Simulation summary

NiV2Si2 (No. 127) / r2SCAN / ρ: 5.796 g/cc / average nearest-neighbour interatomic distance: 2.344 Å / unit-cell parameter a: 5.963 Å / lattice parameter c: 3.492 Å / average nearest-neighbor distance at the 15-coordinate V site: 2.772 Å
ZnMg2C3N6 (No. 12) / r2SCAN / ρ: 3.008 g/cc / average nearest-neighbour interatomic distance: 1.465 Å / unit-cell parameter a: 5.636 Å / lattice constant b: 9.760 Å / lattice parameter c: 5.059 Å / conventional unit cell angle β: 111.8 degrees
TaSeS (No. 10) / r2SCAN+rVV10 / ρ: 7.676 g/cc / average nearest-neighbour interatomic distance: 2.506 Å / unit-cell parameter a: 5.917 Å / lattice constant b: 3.425 Å / lattice parameter c: 12.60 Å / conventional unit cell angle β: 98.49 degrees
Pt2Br5ClI2 (Cm) / rVV10 / ρ: 6.356 g/cc / average nearest-neighbour interatomic distance: 2.563 Å / unit-cell parameter a: 11.31 Å / lattice constant b: 7.806 Å / lattice parameter c: 8.462 Å / conventional unit cell angle β: 131.0 degrees
HfGeSe4 (No. 88) / r2SCAN / ρ: 6.873 g/cc / average nearest-neighbour interatomic distance: 2.479 Å / unit-cell parameter a: 6.267 Å / lattice parameter c: 13.95 Å / average distance from the Se site to its first coordination shell: 2.434 Å
Bi2SeSTe (No. 8) / r2SCAN+D3(BJ) / ρ: 7.312 g/cc / average nearest-neighbour interatomic distance: 2.888 Å / mean Se–neighbor distance (3 nearest neighbors): 2.856 Å / mean S–neighbor distance (3 nearest neighbors): 2.759 Å
InTlCa2Br5Cl (No. 1) / r2SCAN / ρ: 4.046 g/cc / average nearest-neighbour interatomic distance: 2.908 Å / unit-cell parameter a: 7.765 Å / lattice constant b: 7.802 Å / lattice parameter c: 7.803 Å / average nearest-neighbor distance at the 6-coordinate Ca site: 2.859 Å
MgTlBiCl6 (P312) / HSE06 / ρ: 3.738 g/cc / average nearest-neighbour interatomic distance: 2.631 Å / unit-cell parameter a: 6.848 Å / lattice parameter c: 7.114 Å / average nearest-neighbor distance at the 6-coordinate Bi site: 2.719 Å